Computed values

Compound & System & Method & Remark & Result \\
\hline
amorphous oxide with a metal composition of In:Ga:Zn = 2:1:3 & Zn atom (bonded to 4 O; to 5 O without the defect; 2.28 Å from the defect) at an O vacancy (charge +2; the missing O was bonded to 2 In and 1 Zn; nearest metals Zn at 2.3 Å, In at 2.3 Å, In at 2.8 Å, In at 3.1 Å and In at 3.2 Å) & LAK on r2SCAN geometries & such values missed their lab check; a learned potential made the glass & ⁶⁷Zn quadrupolar coupling constant C_Q 32.8 MHz \\
a-GaZnO (Ga:Zn = 5:1) & Zn atom (bonded to 4 O; 2.84 Å from the defect) at an O vacancy with one H 2.4 Å away (charge -1; as H on metal; the missing O was bonded to 3 Ga; the metals nearest to the vacant site are Ga at 1.5 Å, Ga at 1.7 Å, Ga at 2.1 Å, Ga at 3.1 Å and Zn at 3.4 Å) & HSE06 on r2SCAN geometries & such values missed their lab check; a learned potential made the glass; metals trap two of the electrons & ⁶⁷Zn quadrupolar coupling constant C_Q -17.5 MHz \\
a-GaZnO (Ga:Zn = 1:2) & Zn atom (bonded to 4 O; to 5 O without the defect; 3.79 Å from the defect) at interstitial H (charge -1; as a hydroxyl; nearest metals Zn at 2.4 Å, Zn at 2.4 Å, Ga at 2.5 Å, Zn at 2.9 Å and Zn at 3.1 Å) & LAK on r2SCAN geometries & such values missed their lab check; a learned potential made the glass; metals trap two of the electrons, and in HSE06 such forms are almost never as stable as charge +1; includes a lasting rearrangement of the glass & ⁶⁷Zn quadrupolar coupling constant C_Q -16.1 MHz \\
a-GaZnO (Ga:Zn = 2:1) & Zn atom (bonded to 5 O; 2.46 Å from the defect) at interstitial H (charge -1; as a hydroxyl; nearest metals Ga at 2.4 Å, Zn at 2.5 Å, Zn at 2.7 Å, Ga at 3.2 Å and Ga at 3.2 Å) & HSE06 on r2SCAN geometries & such values missed their lab check; a learned potential made the glass; metals trap two of the electrons & ⁶⁷Zn quadrupolar coupling constant C_Q 15.3 MHz \\
a-GaZnO (Ga:Zn = 1:1) & Zn atom (bonded to 4 O at 1.92 to 2.13 Å), defect-free, melt-quenched sample 5 & r2SCAN & such values missed their lab check; a learned potential made the glass; the sign means little, as η is near 1 & ⁶⁷Zn quadrupolar coupling constant C_Q 13.4 MHz; quadrupolar asymmetry parameter η$_{Q}$ 0.99 \\
a-InZnO (In:Zn = 1:5) & Zn atom (bonded to 4 O; 3.60 Å from the defect) at interstitial H (charge -1; as H on metal; nearest metals Zn at 1.7 Å, Zn at 1.7 Å, Zn at 2.6 Å, In at 2.6 Å and In at 3.3 Å) & LAK on r2SCAN geometries & such values missed their lab check; a learned potential made the glass; usually not the lowest form at this charge; the sign means little, as η is near 1 & ⁶⁷Zn quadrupolar coupling constant C_Q -15.0 MHz \\
amorphous In-Ga-Zn oxide (In:Ga:Zn = 2:1:1) & Zn atom (bonded to 4 O; 3.47 Å from the defect) at an O vacancy holding one H (charge -1; as H on metal; the missing O was bonded to 1 In, 1 Ga and 1 Zn; nearest metals Ga at 1.5 Å, In at 1.9 Å, Zn at 2.4 Å, Ga at 3.4 Å and Ga at 3.6 Å) & LAK on r2SCAN geometries & such values missed their lab check; a learned potential made the glass; it may ionize in a larger cell; metals trap two of the electrons, and in HSE06 such forms are almost never as stable as charge +1 & ⁶⁷Zn quadrupolar coupling constant C_Q -30.7 MHz \\
amorphous oxide with a metal composition of In:Ga:Zn = 1:3:6 & Zn atom (bonded to 4 O; 3.38 Å from the defect) at interstitial H (charge -1; as a hydroxyl; nearest metals Zn at 2.4 Å, Ga at 2.4 Å, Ga at 2.6 Å, Ga at 2.8 Å and Zn at 3.1 Å) & LAK on r2SCAN geometries & such values missed their lab check; a learned potential made the glass; metals trap two of the electrons, and in HSE06 such forms are almost never as stable as charge +1 & ⁶⁷Zn quadrupolar coupling constant C_Q -27.1 MHz \\